Q: What does harmonic transition-state theory on rev-vdW-DF2 give for Al(CH3)2Cl* → Al(CH3)Cl* + CH3* over NiAl(110) terminated by Al and Ni, PF3 precoverage 3.2 nm⁻² (0.94 nm² of surface per periodic cell) (remark: this method missed its lab check on clean surfaces' barriers; it may split as it lands; may be too fast, as any rise to the separated fragments isn't counted)?
A: The log10 of the rate constant of the forward reaction in s⁻¹ at 200 °C is 9.3, the log10 of the rate constant of the forward reaction in s⁻¹ at 300 °C is 9.8 and the log10 of the rate constant of the forward reaction in s⁻¹ at 400 °C is 10.2.

Task: estimate the DFT (LDA) result for wurtzite AlN with Fe on 16.7% of the cation sites (stress-free, one quasi-random Al40Fe8N48 cell, uniform polarization reversal through the layered hexagonal structure) (remark: not checked against measurements; an electronic state is unsure).
Answer: polarization switching barrier 116.9 meV per formula unit and energy difference between the reversed and initial states at fixed dopant positions -2.9 meV per formula unit

Task: estimate the binary-encounter-Bethe (BEB) theory on G0W0 levels//ωB97X-D3(BJ) result for gaseous IrCl2(OH) (name: dichloro(hydroxo)iridium) (remark: not checked against measurements; a ground state's spin is unsure).
Answer: rate coefficient for ionization by electron impact (Maxwell–Boltzmann distribution, k_BT_e = 2 eV) 5e-16 m³/s, rate coefficient for ionization by electron impact (Maxwell–Boltzmann distribution, k_BT_e = 3 eV) 3.8e-15 m³/s, rate coefficient for ionization by electron impact (Maxwell–Boltzmann distribution, k_BT_e = 5 eV) 2.3e-14 m³/s and rate coefficient for ionization by electron impact (Maxwell–Boltzmann distribution, k_BT_e = 10 eV) 1.1e-13 m³/s

Q: What does HSE06 on r²SCAN geometries give for an O atom (bonded to 1 In, 1 Ga and 1 Zn; 3.20 Å from the defect) at interstitial H (charge +1; as a hydroxyl; nearest metals Ga at 2.5 Å, Zn at 2.6 Å, In at 3.0 Å, Zn at 3.0 Å and Zn at 3.1 Å) in amorphous In-Ga-Zn oxide (In:Ga:Zn = 1:3:6) (remark: such values missed their lab check; a learned potential made the glass)?
A: The C_Q(¹⁷O) is 5.77 MHz.

Q: What does DFT (PBEsol) give for the band of the Si-O stretch of OH bonded to Si (mixed with the motion of the slab's own bonds; one mode per cell) at the reacting site after the step O-H* + O-Hf(NEtMe)3* → (O)2Hf(NEtMe)2* + HNEtMe (earlier: Hf(NEtMe)4 binds at O-H and loses NEtMe as HNEtMe) on amorphous SiO2 with 4.1 OH per nm² (1.5 nm² cell) (remark: such values missed their lab check in r2SCAN+rVV10; one small patch, and a learned potential made the glass; the product may have lower forms; less sure, as it couples to atoms that were held)?
A: The band position (harmonic approximation) is 896 cm⁻¹.

Q: What does r²SCAN+rVV10 give for antipolar o-ZrO2 (Pbca) with 6.25% Na cation substitution compensated by 4.69% vacancies on the O sublattice (fully relaxed, single Zr30Na2O61 SQS)?
A: The Bader charge of Na (average) is 0.88 e, the Bader charge of Zr (average) is 2.68 e and the Bader charge of O (average) is -1.35 e.

Q: What does DD-RSH-CAM give for Pb substituting for Ge in Ge4S3Se (P-1) (chemically ordered alloy, 2i site, 3 S neighbors, mean bond length 2.44 Å)?
A: The shortest Pb–S bond length, q = 0 is 2.75 Å and the Δr(Pb) from the lattice site, q = 0 is 0.24 Å.

Q: What does HSE06 (relaxed in HSE06) give for interstitial O in amorphous Ga-Zn-O with an Ga/Zn atomic ratio of 5/1 (site mean, E_F set to the CBM, μ = ½E(O2)) (remark: a learned potential made the glass; not checked against measurements, and a related check on crystals missed)?
A: The charged-state formation energy (q = 0) is 1.18 eV, the charged-state formation energy (q = -1) is -0.15 eV and the charged-state formation energy (q = -2) is -2.24 eV.

Task: estimate the r²SCAN+rVV10 result for Hf0.5Zr0.5O2:(Mg,W) in the polar Pca2₁ phase, on 6.25% and 6.25% of cation sites respectively (fully relaxed, single Hf14Zr14Mg2W2O64 SQS).
Answer: Bader charge of Mg (average) 1.78 e, Bader charge of Hf (average) 2.73 e, Bader charge of Zr (average) 2.69 e, Bader charge of W (average) 3.14 e and Bader charge of O (average) -1.34 e

Task: estimate the LC-ωPBE result for an N dangling bond (backed by two Al and one Ga) near the interface of Si3N4 on the polar faces of Al0.25Ga0.75N (0.8 Å into the Al0.25Ga0.75N from interface 2, the N face, (000-1), of Al0.25Ga0.75N against Si3N4, total charge 0, reaction: N• + H2 → N-H + H) (remark: one path at one site in one model; not checked against measurements).
Answer: reaction energy ΔE_r with non-interacting reactants and non-interacting products -0.41 eV

Task: estimate the transition-state theory on rev-vdW-DF2 result for an isolated Cl adatom on single-layer WS2 (remark: the same calculation in r2SCAN+rVV10 missed its lab check on barriers; the prefactor is assumed, and may be tenfold off; only a scale, as the barrier is under 3 kT).
Answer: surface-diffusion hop rate per path, lowest-barrier direction, 400 °C 7.5e+11 s⁻¹

Q: What does rev-vdW-DF2 give for gaseous W(C10H18F4P2)(CO)5 (C10H18F4P2 has SMILES CC(C)(C)P1C(F)(F)P(C(C)(C)C)C1(F)F) (from the crystal with space group P21/c, 8 formula units per primitive cell)?
A: The molecular dipole moment is 5.72 D, the average tungsten–carbon bond length is 2.039 Å and the average tungsten–phosphorus bond length is 2.501 Å.

Q: What does RPBE on r²SCAN geometries give for Ti-site B in amorphous TiSi (sample mean, one value per site) (remark: not checked against measurements; a learned potential made the glass)?
A: The formation energy of the substitutional atom, bulk B and Ti references is 2.38 eV.

Task: estimate the r²SCAN+rVV10 result for polar orthorhombic (Pca21) ZrO2 with Sc on 12.5% of the cation sites and compensating vacancies on 3.12% of the O sites ((001) film at +2% biaxial strain, one quasi-random Zr28Sc4O62 cell, uniform polarization reversal with oxygen crossing the cation planes, through Pbcm) (remark: not checked against measurements; the polar phase is strongly distorted).
Answer: polarization switching barrier 167.9 meV per formula unit, energy difference between the reversed and initial states at fixed dopant positions 11.8 meV per formula unit and P_sp (half the switching charge along c) 75.2 μC/cm2

Q: What does DFT (r2SCAN) give for an O atom (bonded to 2 In and 1 Ga; 3.12 Å from the defect) at an O vacancy (charge 0; the missing O was bonded to 1 In and 2 Ga; nearest metals Ga at 1.5 Å, In at 1.9 Å, Ga at 2.4 Å, In at 3.2 Å and Ga at 3.6 Å) in amorphous In-Ga oxide (In:Ga = 1:2) (remark: such values missed their lab check; a learned potential made the glass)?
A: The C_Q(¹⁷O) is 5.06 MHz and the asymmetry parameter of the nuclear quadrupole interaction is 0.76.

Task: estimate the ωB97M-V/C-PCM//B3LYP-D4 with no outer waters result for the aqueous equilibrium [V(H2O)6]³⁺ + H3SiO4⁻ ⇌ [V(H3SiO4)(H2O)5]²⁺ + H2O (ligand, in any protonation state: silicate) (remark: the same calculation in ωB97M-V/SMD missed its lab check).
Answer: decadic logarithm of the complexation constant at 25 °C 32.5

Task: estimate the CCSD(T)//ωB97X-D3(BJ) result for the gas-phase dissociative ionization e⁻ + ZrCp(NMe2) → Zr(NMe2) + Cp⁺ + 2 e⁻ (remark: not checked against measurements; a ground state's spin is unsure).
Answer: thermodynamic threshold (T = 0 K) 12.80 eV

Task: estimate the hybrid DFT (HSE06) result for Os substituting for Hf in monoclinic hafnium dioxide (charge +2, spin 1, about C1 symmetry, nucleus: O with 1 Os at 2.09 Å, 3 Hf at 2.22 to 2.30 Å and 2 O at 2.38 to 2.39 Å, 2.09 Å from the atom with the most spin).
Answer: ¹⁷O A-tensor eigenvalue of smallest magnitude -0.68 MHz, principal component of A(¹⁷O) with the second-largest magnitude -3.79 MHz, principal component of A(¹⁷O) with the largest absolute value 8.56 MHz and A_iso^core(¹⁷O) -0.91 MHz

Task: estimate the DFT (r2SCAN) result for N on O's site in amorphous Ga-Zn oxide (Ga:Zn = 2:1) (charge 0, with N bonded to Ga at 1.89 Å, Zn at 1.96 Å, Ga at 2.01 Å) (remark: a learned potential made the glass).
Answer: AIM charge q(N) of that atom -1.13 e

Q: What does HSE06 on r²SCAN geometries give for an O atom (bonded to 1 Ga and 3 Zn at 1.82 to 2.11 Å) in Ga-Zn-O in the amorphous phase (Ga:Zn at. ratio 1:5) (defect-free, melt-quenched sample 6) (remark: such values missed their lab check; a learned potential made the glass)?
A: The C_Q(¹⁷O) is 2.63 MHz.

Task: estimate the ωB97M-V//r²SCAN+rVV10 result for the ligand transfer F* + SiHCl(CH3)2 → Cl* + SiHF(CH3)2, which hands Cl to a top Al atom (originally bonded to 5 F) on alpha-AlF3 (01-12), 5-fold coordinated site (simulation cell with a 1.92 nm² cross-section parallel to the surface) (remark: not checked against measurements).
Answer: energy of the most stable bound state found, relative to the separated reactants -1.74 eV

Task: estimate the rev-vdW-DF2 result for Al(CH3)2ClF adsorbate on D0₂₃-type ZrAl3(110), Al termination (remark: this method missed its lab check).
Answer: formation energy relative to Al(s), CH4(g), HCl(g), HF(g) and H2(g) -3.31 eV

Q: What does ωB97M-V//ωB97X-D3(BJ) give for the gas-phase oxidative addition RuH2(PF3)3 + CH3OH → RuH3(CH3O)(PF3)3 (remark: this method missed its lab check on transition metals' reaction enthalpies; a species has a lower, rearranged form; a species is a high-lying quintet, not what would really form)?
A: The ΔH of reaction at 298 K is 529.7 kJ mol⁻¹, the Gibbs free energy change for the reaction at 100 °C and 1 bar is 567.6 kJ mol⁻¹, the Gibbs free energy change for the reaction at 200 °C and 1 bar is 579.8 kJ mol⁻¹, the Gibbs free energy change for the reaction at 300 °C and 1 bar is 592.0 kJ mol⁻¹ and the Gibbs free energy change for the reaction at 400 °C and 1 bar is 604.3 kJ mol⁻¹.

Task: estimate the rev-vdW-DF2 result for the reaction Ru(dmpd)2* → Ru(CH3C(CH)CHC(CH2)CH3)(dmpd)* + H* on Ru(0001) (dmpd: 2,4-dimethylpentadienyl).
Answer: r(C···H) of the scissile bond in the transition structure 1.54 Å, imaginary frequency of the transition state (magnitude, rigid slab) 725 cm⁻¹, q_ads(TS), net Bader charge -0.21 e and zero-point energy correction to the forward activation energy -0.16 eV